crystal & case & theory & remark & result \\
\hline
a-InGaZnO4 at a low density of 5.53 g/cm³ & In atom (bonded to 4 O; to 5 O without the defect; 2.47 Å from the defect) at an O vacancy holding one H (charge -1; as H on metal; the missing O was bonded to 1 In, 2 Ga and 1 Zn; nearest metals Ga at 1.8 Å, In at 2.5 Å, Ga at 2.5 Å, Zn at 2.7 Å and Zn at 2.9 Å) & DFT-r2SCAN & not checked against measurements; a learned potential made the glass; it may ionize in a larger cell; metals trap two of the electrons, and in HSE06 such forms are almost never as stable as charge +1; includes a lasting rearrangement of the glass; without the cell's charged background, about 0.2 eV higher per unit of positive charge; with the core hole its sign may differ & initial-state indium 1s core-electron binding energy minus its mean value in the film without defects 0.24 eV; In 1s binding energy shift without final-state effects, relative to the same atom in the absence of the defect 0.37 eV \\
amorphous In-Ga-Zn oxide (In:Ga:Zn = 2:1:1) & In atom (bonded to 6 O; 3.39 Å from the defect) at interstitial H (charge -1; as H on metal; nearest metals In at 1.8 Å, In at 1.9 Å, Ga at 2.8 Å, In at 3.4 Å and Ga at 3.5 Å) & DFT-r2SCAN & not checked against measurements; a learned potential made the glass; usually not the lowest form at this charge; without the cell's charged background, about 0.2 eV higher per unit of positive charge; with the core hole its sign may differ & initial-state indium 1s core-electron binding energy minus its mean value in the film without defects -0.35 eV; In 1s binding energy shift without final-state effects, relative to the same atom in the absence of the defect -0.10 eV \\
amorphous indium gallium zinc oxide with an atomic ratio of In:Ga:Zn = 5:1:3 & In atom (bonded to 6 O; 3.73 Å from the defect) at an O vacancy (charge 0; the missing O was bonded to 4 In; nearest metals In at 1.8 Å, In at 2.2 Å, In at 2.3 Å, In at 2.5 Å and In at 3.7 Å) & DFT-r2SCAN & not checked against measurements; a learned potential made the glass; with the core hole its sign may differ & initial-state indium 1s core-electron binding energy minus its mean value in the film without defects 0.00 eV; In 1s binding energy shift without final-state effects, relative to the same atom in the absence of the defect -0.05 eV \\
amorphous indium gallium zinc oxide with an atomic ratio of In:Ga:Zn = 10:1:1 & In atom (bonded to 5 O; 3.20 Å from the defect) at an O vacancy holding one H (charge +1; as H on metal; the missing O was bonded to 2 In and 1 Ga; nearest metals Ga at 2.0 Å, In at 2.4 Å, In at 2.7 Å, In at 3.1 Å and In at 3.3 Å) & DFT-r2SCAN & not checked against measurements; a learned potential made the glass; without the cell's charged background, about 0.2 eV higher per unit of positive charge; with the core hole its sign may differ & initial-state indium 1s core-electron binding energy minus its mean value in the film without defects 0.21 eV; In 1s binding energy shift without final-state effects, relative to the same atom in the absence of the defect 0.12 eV \\
amorphous oxide of In and Ga in the atomic ratio 3:1 & In atom (bonded to 6 O; 2.59 Å from the defect) at interstitial H (charge -1; as a hydroxyl; nearest metals In at 2.6 Å, Ga at 2.6 Å, In at 2.8 Å, In at 2.8 Å and In at 3.1 Å) & DFT-r2SCAN & not checked against measurements; a learned potential made the glass; it may ionize in a larger cell; metals trap two of the electrons, and in HSE06 such forms are almost never as stable as charge +1; includes a lasting rearrangement of the glass; without the cell's charged background, about 0.2 eV higher per unit of positive charge; with the core hole its sign may differ & initial-state indium 1s core-electron binding energy minus its mean value in the film without defects 0.04 eV; In 1s binding energy shift without final-state effects, relative to the same atom in the absence of the defect 0.47 eV \\
amorphous indium gallium zinc oxide with an atomic ratio of In:Ga:Zn = 3:1:1 & In atom (neighbours O at 2.12, 2.14, 2.15, 2.21, 2.22 and 2.35 Å; nearest metal Ga at 2.90 Å), quenched, defect-free, sample ID 1 & DFT-r2SCAN & not checked against measurements; a learned potential made the glass & initial-state indium 1s core-electron binding energy minus its mean value in the film without defects 0.17 eV \\
amorphous oxide of In and Zn in the atomic ratio 5:1 & In atom (bonded to 6 O; 3.54 Å from the defect) at an O vacancy holding two H (charge 0; as two H on metals; the missing O was bonded to 4 In and 1 Zn; nearest metals Zn at 1.7 Å, In at 2.4 Å, In at 2.6 Å, In at 2.7 Å and In at 2.7 Å) & DFT-r2SCAN & not checked against measurements; a learned potential made the glass; with the core hole its sign may differ & initial-state indium 1s core-electron binding energy minus its mean value in the film without defects -0.50 eV; In 1s binding energy shift without final-state effects, relative to the same atom in the absence of the defect -0.10 eV \\
amorphous indium gallium zinc oxide with an atomic ratio of In:Ga:Zn = 4:1:1 & In atom (bonded to 5 O; 3.80 Å from the defect) at interstitial H (charge -1; as H on metal; nearest metals Zn at 1.8 Å, In at 1.8 Å, In at 2.8 Å, Ga at 2.9 Å and In at 3.0 Å) & DFT-r2SCAN & not checked against measurements; a learned potential made the glass; usually not the lowest form at this charge; without the cell's charged background, about 0.2 eV higher per unit of positive charge; with the core hole its sign may differ & initial-state indium 1s core-electron binding energy minus its mean value in the film without defects -0.32 eV; In 1s binding energy shift without final-state effects, relative to the same atom in the absence of the defect -0.51 eV \\
amorphous indium gallium zinc oxide with an atomic ratio of In:Ga:Zn = 5:1:6 & In atom (bonded to 6 O; 2.56 Å from the defect) at interstitial H (charge -1; as a hydroxyl; nearest metals In at 2.5 Å, In at 2.6 Å, Zn at 2.6 Å, Zn at 2.7 Å and In at 2.9 Å) & DFT-r2SCAN & not checked against measurements; a learned potential made the glass; it may ionize in a larger cell; metals trap two of the electrons, and in HSE06 such forms are almost never as stable as charge +1; includes a lasting rearrangement of the glass; without the cell's charged background, about 0.2 eV higher per unit of positive charge; with the core hole its sign may differ & initial-state indium 1s core-electron binding energy minus its mean value in the film without defects 0.00 eV; In 1s binding energy shift without final-state effects, relative to the same atom in the absence of the defect 0.19 eV \\
amorphous oxide of In and Zn in the atomic ratio 1:1 & In atom (bonded to 5 O; 2.59 Å from the defect) at interstitial H (charge -1; as a hydroxyl; nearest metals Zn at 2.4 Å, Zn at 2.5 Å, In at 2.5 Å, In at 2.6 Å and In at 2.7 Å) & DFT-r2SCAN & not checked against measurements; a learned potential made the glass; it may ionize in a larger cell; metals trap two of the electrons, and in HSE06 such forms are almost never as stable as charge +1; includes a lasting rearrangement of the glass; without the cell's charged background, about 0.2 eV higher per unit of positive charge; with the core hole its sign may differ & initial-state indium 1s core-electron binding energy minus its mean value in the film without defects -0.12 eV; In 1s binding energy shift without final-state effects, relative to the same atom in the absence of the defect -0.14 eV \\
amorphous oxide of In and Zn in the atomic ratio 1:3 & In atom (bonded to 5 O; to 6 O without the defect; 2.82 Å from the defect) at an O vacancy (charge 0; the missing O was bonded to 2 In and 2 Zn; nearest metals Zn at 1.6 Å, Zn at 1.8 Å, In at 1.9 Å, In at 2.8 Å and Zn at 2.9 Å) & DFT-r2SCAN & not checked against measurements; a learned potential made the glass; with the core hole its sign may differ & initial-state indium 1s core-electron binding energy minus its mean value in the film without defects 0.08 eV; In 1s binding energy shift without final-state effects, relative to the same atom in the absence of the defect 0.09 eV \\
amorphous indium gallium zinc oxide with an atomic ratio of In:Ga:Zn = 1:2:1 & In atom (bonded to 5 O; to 4 O without the defect; 3.92 Å from the defect) at an O vacancy holding one H (charge -1; as H on metal; the missing O was bonded to 2 In and 1 Ga; nearest metals Ga at 1.6 Å, In at 1.9 Å, In at 2.3 Å, In at 3.2 Å and Zn at 3.3 Å) & DFT-r2SCAN & not checked against measurements; a learned potential made the glass; metals trap two of the electrons, and in HSE06 such forms are almost never as stable as charge +1; without the cell's charged background, about 0.2 eV higher per unit of positive charge; with the core hole its sign may differ & initial-state indium 1s core-electron binding energy minus its mean value in the film without defects 0.38 eV; In 1s binding energy shift without final-state effects, relative to the same atom in the absence of the defect 0.10 eV \\
amorphous oxide of In and Zn in the atomic ratio 2:1 & In atom (with a share of the trapped electrons; neighbours O at 2.05, 2.18, 2.19 and 2.30 Å; nearest metal In at 2.83 Å; 2.03 Å from the defect) at an O vacancy (charge 0; the missing O was bonded to 3 In; nearest metals In at 1.6 Å, In at 2.0 Å, In at 2.3 Å, In at 3.6 Å and In at 3.6 Å) & DFT-r2SCAN & not checked against measurements; a learned potential made the glass; it may ionize in a larger cell; with the core hole its sign may differ & initial-state indium 1s core-electron binding energy minus its mean value in the film without defects 0.31 eV; In 1s binding energy shift without final-state effects, relative to the same atom in the absence of the defect 0.44 eV \\